First-principles data

two-atom system of uncharged Mn and Ga in free space, lowest state found, impact parameter b = 0, vs. Ecm
functional: scalar-relativistic Hartree-Fock
remark: not checked against measurements
distance of closest approach (at 3 eV): 1.943 Å
distance of closest approach (at 10 eV): 1.592 Å
distance of closest approach (at 30 eV): 1.295 Å
distance of closest approach (at 100 eV): 1.007 Å
distance of closest approach (at 300 eV): 0.758 Å
distance of closest approach (at 1000 eV): 0.533 Å

two-atom system of uncharged Si and Zn in free space, lowest state found, impact parameter b = 0, vs. Ecm
functional: scalar-relativistic r²SCAN
remark: not checked against measurements
distance of closest approach (at 1000 eV): 0.4664 Å
distance of closest approach (at 3000 eV): 0.3115 Å

an isolated pair of neutral V and Re atoms, lowest electronic state found, head-on collision, by centre-of-mass energy
functional: scalar-relativistic MP2
remark: not checked against measurements; lacks spin-orbit coupling, which matters here
distance of closest approach (at 100 eV): 1.029 Å

two-atom system of uncharged W and Au in free space, lowest state found, impact parameter b = 0, vs. Ecm
functional: scalar-relativistic LDA
remark: not checked against measurements; lacks spin-orbit coupling, which matters here
distance of closest approach (at 1 eV): 1.900 Å
distance of closest approach (at 3 eV): 1.833 Å
distance of closest approach (at 10 eV): 1.685 Å
distance of closest approach (at 30 eV): 1.486 Å
distance of closest approach (at 100 eV): 1.235 Å
distance of closest approach (at 300 eV): 1.005 Å

two-atom system of uncharged Pd and Ir in free space, lowest state found, impact parameter b = 0, vs. Ecm
functional: scalar-relativistic PBE0
remark: not checked against measurements
distance of closest approach (at 300 eV): 0.965 Å
distance of closest approach (at 1000 eV): 0.736 Å
distance of closest approach (at 3000 eV): 0.542 Å

two-atom system of uncharged B and Xe in free space, lowest state found, impact parameter b = 0, vs. Ecm
functional: scalar-relativistic r²SCAN
remark: not checked against measurements
distance of closest approach (at 1000 eV): 0.414 Å
distance of closest approach (at 3000 eV): 0.2591 Å

two-atom system of uncharged Si and Hg in free space, lowest state found, impact parameter b = 0, vs. Ecm
functional: scalar-relativistic LDA
remark: not checked against measurements
distance of closest approach (at 1 eV): 1.894 Å
distance of closest approach (at 3 eV): 1.772 Å
distance of closest approach (at 10 eV): 1.564 Å
distance of closest approach (at 30 eV): 1.327 Å
distance of closest approach (at 100 eV): 1.058 Å
distance of closest approach (at 300 eV): 0.824 Å

an isolated pair of neutral Sn and Cs atoms, lowest electronic state found, head-on collision, by centre-of-mass energy
functional: scalar-relativistic ωB97M-V
remark: not checked against measurements
distance of closest approach (at 1 eV): 2.494 Å
distance of closest approach (at 3 eV): 2.267 Å
distance of closest approach (at 10 eV): 1.955 Å
distance of closest approach (at 30 eV): 1.642 Å
distance of closest approach (at 100 eV): 1.295 Å
distance of closest approach (at 300 eV): 1.015 Å

free pair of neutral fluorine atoms, lowest state found, impact parameter b = 0, vs. Ecm
functional: scalar-relativistic ωB97M-V
remark: not checked against measurements
distance of closest approach (at 1000 eV): 0.2804 Å
distance of closest approach (at 3000 eV): 0.1562 Å

two-atom system of uncharged F and Pt in free space, lowest state found, impact parameter b = 0, vs. Ecm
functional: scalar-relativistic Hartree-Fock
remark: not checked against measurements; lacks spin-orbit coupling, which matters here
distance of closest approach (at 1 eV): 1.557 Å
distance of closest approach (at 3 eV): 1.487 Å
distance of closest approach (at 10 eV): 1.337 Å
distance of closest approach (at 30 eV): 1.158 Å
distance of closest approach (at 100 eV): 0.926 Å
distance of closest approach (at 300 eV): 0.711 Å

two-atom system of uncharged P and Sb in free space, lowest state found, impact parameter b = 0, vs. Ecm
functional: scalar-relativistic r²SCAN
remark: not checked against measurements; the basis may hold a barely bound electron too tightly
distance of closest approach (at 3000 eV): 0.3811 Å

two-atom system of uncharged Ti and Nb in free space, lowest state found, impact parameter b = 0, vs. Ecm
functional: scalar-relativistic Hartree-Fock
remark: not checked against measurements
distance of closest approach (at 3 eV): 1.956 Å
distance of closest approach (at 10 eV): 1.554 Å
distance of closest approach (at 30 eV): 1.301 Å
distance of closest approach (at 100 eV): 1.033 Å
distance of closest approach (at 300 eV): 0.807 Å
distance of closest approach (at 1000 eV): 0.578 Å

two-atom system of uncharged O and K in free space, lowest state found, impact parameter b = 0, vs. Ecm
functional: scalar-relativistic ωB97M-V
remark: not checked against measurements
distance of closest approach (at 1 eV): 1.507 Å
distance of closest approach (at 3 eV): 1.401 Å
distance of closest approach (at 10 eV): 1.183 Å
distance of closest approach (at 30 eV): 0.965 Å
distance of closest approach (at 100 eV): 0.749 Å
distance of closest approach (at 300 eV): 0.559 Å

two-atom system of uncharged As and Rh in free space, lowest state found, impact parameter b = 0, vs. Ecm
functional: scalar-relativistic r²SCAN
remark: not checked against measurements
distance of closest approach (at 1000 eV): 0.629 Å
distance of closest approach (at 3000 eV): 0.4555 Å

two-atom system of uncharged Na and Zr in free space, lowest state found, impact parameter b = 0, vs. Ecm
functional: scalar-relativistic Hartree-Fock
remark: not checked against measurements
distance of closest approach (at 1000 eV): 0.4849 Å
distance of closest approach (at 3000 eV): 0.3159 Å

two-atom system of uncharged Nb and Os in free space, lowest state found, impact parameter b = 0, vs. Ecm
functional: scalar-relativistic PBE0
remark: not checked against measurements
distance of closest approach (at 300 eV): 0.942 Å
distance of closest approach (at 1000 eV): 0.714 Å
distance of closest approach (at 3000 eV): 0.525 Å